DFT results

Crystal; Space group; Functional; Total magnetic moment per atom [Bohr magnetons per atom]
cubic Tl₄MnBr₆; Im3̄m; r2SCAN+U+rVV10; 0.00